| formula | space group | case | theory | remark | result |
|---|---|---|---|---|---|
| W2O2I5Br3 | P1 | - | vdW-DF2 | - | E_mix (ref. WOBr4 and WOI4, both I4) 0.473 meV atom⁻¹ |
| Ti2RhPtAl2 | P-6m2 | - | hybrid DFT (HSE06) | - | mean density of states in a window of roughly ±0.2 eV centred on EF 0.372 states/eV per atom |
| CdHg3Te3Se | Cm | - | DFT (r2SCAN) | - | mean nearest-neighbour (NN) distance of selenium for a coordination number of 4 2.698 Å; mean nearest-neighbour (NN) distance of tellurium for a coordination number of 4 2.838 Å |
| TiRu3B | Pm-3m | - | SevenNet-0 (machine-learned potential) | - | compression modulus 252 GPa |
| GaAlAsSb | P3m1 | pressurized to 2 GPa | PET-OMAD-S (machine-learned potential) | - | average volume per atom 25 A^3/atom |
| SnSi7 | P3m1 | +2.4% equibiaxial strain in (0001) | DFT (r2SCAN) | doubtful: the gap is so narrow that the bands may be crossed or inverted | calculated bandgap energy 0.1 eV |
| MgZnO2 | I-42d | - | DFT (r2SCAN) | - | average volume per atom 12 A^3/atom |
| Ga2InAsSb2 | Imm2 | - | hybrid DFT (HSE06) | - | calculated bandgap energy 0.3 eV |
| MgZr2Rh | P4mm | at 6 GPa | HISS | - | mean density of states in a window of roughly ±0.2 eV centred on EF 0.359 states/eV per atom; average electron speed at the Fermi level 5.024 10⁵ m/s |
| Na2TiO3 | C2/c | - | hybrid DFT (HSE06) | - | calculated bandgap energy 5.4 eV |
| Ca2Zn3CdSe4Te2 | P1 | - | hybrid DFT (HSE06) | - | calculated lowest direct bandgap 2.158 eV |
| NaCaCoH6 | F-43m | - | PET-OMat-S+D3(BJ) (machine-learned potential) | - | compression modulus 45 GPa |
| GaSnSb | P-3m1 | +3% strain along [1-100], no Poisson relaxation | LAK | - | mean density of states in a window of roughly ±0.2 eV centred on EF 0.017 states/eV per atom |
| In2BaCl2Br2 | C2/m | using the In2PbCl2Br2 cell parameters | r²SCAN+rVV10 | doubtful: it relaxed to a cell whose proportions differ from the given one's by over 8%; without LO-TO splitting | highest-frequency Γ mode without LO–TO splitting 194 1/cm |
| Ba2V2O7 | C2/m | - | DFT (r2SCAN) | - | mass per unit volume 4.019 g/cm3; nearest-neighbor distance averaged over all atoms 1.874 Å; lattice parameter a 8.005 Å; length of lattice vector b 10.13 Å; unit cell dimension c 5.053 Å; angle between the a and c axes of the conventional cell 99.84 degrees |
| Na2HfCl2Br4 | C2/m | - | DFT (r2SCAN) | without LO-TO splitting | highest-frequency Γ mode without LO–TO splitting 289 1/cm |